ordered Fe<sub>3</sub>Ga<sub>0.5</sub>Al<sub>0.5</sub> [P4/mmm, tetragonal]; DFT-r2SCAN; main component V<sub>zz</sub> of the EFG tensor at Ga 0.47 ×10²¹ V/m²; (V<sub>xx</sub> − V<sub>yy</sub>)/V<sub>zz</sub> at the Ga site 0.00; Ga quadrupolar coupling magnitude 1.95 MHz; max. NQR freq. (Ga) 0.976 MHz; main component V<sub>zz</sub> of the EFG tensor at Al 0.04 ×10²¹ V/m²
Ba<sub>2</sub>ThPuS<sub>6</sub> [P2<sub>1</sub>/c, monoclinic]; r2SCAN+rVV10; main component V<sub>zz</sub> of the EFG tensor at Ba -4.95 ×10²¹ V/m²; (V<sub>xx</sub> − V<sub>yy</sub>)/V<sub>zz</sub> at the Ba site 0.07; Ba quadrupolar coupling magnitude 28.2 MHz; max. NQR freq. (Ba) 14.1 MHz; main component V<sub>zz</sub> of the EFG tensor at Th -4.20 ×10²¹ V/m²; (V<sub>xx</sub> − V<sub>yy</sub>)/V<sub>zz</sub> at the Th site 0.61
Li<sub>2</sub>PuTiF<sub>8</sub> [I-4, tetragonal]; r2SCAN+U; main component V<sub>zz</sub> of the EFG tensor at Ti 9.31 ×10²¹ V/m²; (V<sub>xx</sub> − V<sub>yy</sub>)/V<sub>zz</sub> at the Ti site 0.09; Ti quadrupolar coupling magnitude 55.6 MHz; max. NQR freq. (Ti) 11.9 MHz
Ni<sub>7</sub>AlSn<sub>2</sub>As<sub>2</sub> [I4/mmm, tetragonal]; DFT-r2SCAN; main component V<sub>zz</sub> of the EFG tensor at As -9.78 ×10²¹ V/m²; (V<sub>xx</sub> − V<sub>yy</sub>)/V<sub>zz</sub> at the As site 0.00; As quadrupolar coupling magnitude 73.5 MHz; max. NQR freq. (As) 36.8 MHz